Q: What does MACE-MPA-0 (machine-learned potential) give for Bi at the Cu position in stannite Cu2ZnGeS4 (1 in 10)?
A: The energy of substitution is 2.1 eV.

Q: What does HISS+SOC give for the chalcopyrite GaAlAs2 (110) surface (6.0 Å film)?
A: The computed electronic band gap is 1.1 eV.

Q: What does LDA give for Zr6N2O [Pnnm] (remark: doubtful: it includes the strain energy of another functional's geometry)?
A: The enthalpy of formation is -1.7 eV/atom.

Q: What does r2SCAN+rVV10 give for Fe at the Ta position in Ta2O5 [Cmmm] (1 in 8)?
A: The energy of substitution is 8.4 eV.

Task: estimate the HISS result for SrPd6Si4 [P-6m2].
Answer: D(E) averaged from about 0.4 eV below to about 0.4 eV above E_F 0.286 states/eV per atom

Q: What does r2SCAN give for PtAuMg2 [R-3m]?
A: The lattice constant a is 3.034 Å, the lattice constant c is 25.72 Å, the ρ is 10.71 g/cc, the average nearest-neighbor distance is 2.733 Å and the average distance from Mg to its 12 nearest neighbors is 2.901 Å.

Q: What does HSE06+D3(BJ) give for RuI3 [P63/mcm] (remark: doubtful: the cell's symmetry or starting geometry may have kept it from a lower structure)?
A: The D(E) averaged from about 0.4 eV below to about 0.4 eV above E_F is 0.484 states/eV per atom.

Q: What does PBEsol give for MgLaCd [Cmcm]?
A: The D(E) averaged from about 0.4 eV below to about 0.4 eV above E_F is 0.679 states/eV per atom.

Q: What does r2SCAN+D3(BJ) give for a neutral Ca antisite on the Zn site in Ca2ZnO3 [Immm] (30-atom cell, from the pure elements)?
A: The defect formation energy is -3.5 eV.

Task: estimate the optPBE-vdW result for Sb substituting for Ge in La3GeS2 [P-3m1] (1 in 4).
Answer: D(E) averaged from about 0.4 eV below to about 0.4 eV above E_F 0.515 states/eV per atom

Q: What does HSE06 give for S at the Br position (next to 2 Mg and 1 Ni) in Mg2NiBr6 [C2/m] (1 in 18)?
A: The computed widest gap in the density of states around E_F is 1.654 eV, the computed electronic gap between occupied and empty levels is 1.577 eV, the M_tot per cell is 5 Bohr magnetons and the maximum local spin moment is 1.611 Bohr magnetons.

Q: What does revTPSS give for Ca3MgLa2Pt4 [C222]?
A: The D(E) averaged from about 0.4 eV below to about 0.4 eV above E_F is 0.582 states/eV per atom.

Task: estimate the r2SCAN result for a neutral Ca antisite on the In site in Ca2InBiN [P4/mmm] (30-atom cell).
Answer: mean radial displacement of the defect's first coordination shell (positive outward) 0.069 Å and largest host-atom relaxation distance 0.302 Å

Task: estimate the r2SCAN result for a neutral vacancy on the Zn sublattice (site 1 of 2) in CaAu6Zn6 [C2/m] (26-atom cell).
Answer: D(E) averaged from about 0.4 eV below to about 0.4 eV above E_F 0.289 states/eV per atom

Q: What does BLYP give for Y at the Sr position in Ba2SrCa [P4/mmm] (1 in 8)?
A: The energy of substitution is 0.5 eV.

Q: What does r2SCAN give for a neutral vacancy on the Ti sublattice (8-fold site) in Ti5P3 [P63/mcm] (32-atom cell)?
A: The mean radial displacement of the defect's first coordination shell (positive outward) is -0.031 Å and the largest host-atom relaxation distance is 0.125 Å.